DFT results

tetragonal Eu4In2C (space group I41/amd, #141) by PBE+U => maximum atom-resolved spin moment 6.760 Bohr magnetons
orthorhombic Si2GeSn (space group Pmma, #51), -0.8% [100] uniaxial strain by SCAN => DOS within ~0.2 eV of EF 0.108 states/eV per atom
orthorhombic IrWO5 (space group Amm2, #38) by GGA-PBE => magnetization M 0.00 μB per atom
monoclinic SnSi5C6 (space group C2, #5), +1.6% (100) biaxial strain by r2SCAN meta-GGA => unit cell dimension a 9.948 Å, lattice parameter b 4.540 Å, c 6.420 Å, mass per unit volume 4.005 g/cm^3, mean nearest-neighbour distance 1.915 Å, shortest C nearest-neighbour distance 1.888 Å